First-principles data

Co (P63/mmc, hexagonal), cleavage along a (0001) plane doped with In at Co sites, Γ_In = 4.78 nm⁻² (1 per 4 primitive 2D cells), cell charge q = 0, cleaved between atomic planes spaced by 1.98 Å by r2SCAN+rVV10 on rescaled PBEsol geometries (remark: not checked against measurements) => change in unrelaxed cleavage energy per In atom with respect to the pristine crystal -1.37 eV, maximum traction under rigid separation (estimated at the PBEsol peak-traction opening) 28.5 GPa, relative change in peak traction with respect to the pure crystal, estimated at the PBEsol peak opening -22.6 %